Calculated properties

[r2SCAN+rVV10] As1 Cd2 Ga1 S2 (Pmn21): magnetic moment = 0.00 μB per atom
[PBEsol] B4 Ca1 Ir4 (P42/n): calculated density = 12.53 g/cm³, energy relative to competing phases = -16 meV/atom, D(EF) = 0.48 per eV per atom
[r2SCAN] Cd2 S4 Se4 Si3 (P-4): compression modulus = 33 GPa
[G₀W₀@r2SCAN, with spin-orbit coupling where it matters, at 300 K] Mg1 Po1 (R-3m), start: r²SCAN, carriers: electrons: conduction-band density of states mass from G₀W₀ = 0.04 m0
[r2SCAN+U] Mn1 O4 Ti1 (I41md): compression modulus = 236 GPa
[r2SCAN+rVV10] (0001) 3R-NbS2 surface: E_surf = 0.20 J/m2
[HSE06] GeB2As4O11 (C2): theoretical Eg^dir = 4.90 eV, theoretical band gap with SOC = 4.89 eV, calculated density = 2.10 g/cm³, energy relative to competing phases = 32 meV/atom
[r2SCAN+U] Cu3Fe4AuO8 (R-3m): magnetic moment = 0.00 μB per atom
[PBEsol] C3 Mo2 Nb2 (C2/m): magnetic moment = 0.00 μB per atom
[r2SCAN+rVV10] (110) Ba1 Pt3 Zn2 surface (Cmcm): E_surf = 1.10 J/m2
[r2SCAN with independent particles and HSE06's gap, where absorption reaches 1 per μm] Al1 In1 S2 (R3m) (remark: by direct transitions alone, 0.89 eV above the indirect gap): E(α = 1 μm⁻¹) = 2.81 eV
[r2SCAN+rVV10] As2TeS2 (P21): E_form = -0.11 eV/atom
[rev-vdW-DF2] PbCO3 (R3m): calculated density = 6.71 g/cm³, energy relative to competing phases = 17 meV/atom [experiment: PbCO3 (cerussite, Pnma): density = 6.6 g/cm³ (298 K)]
[G0W0 with spin-orbit coupling] As1 Cd2 Ge2 P3 (P2221): theoretical energy band gap = 1.29 eV
[r2SCAN] B8 Li1 Mg2 Sc1 (P6/mmm): magnetic moment = 0.00 μB per atom
[r2SCAN] Ca1 O2 (C2/c): theoretical energy band gap = 3.56 eV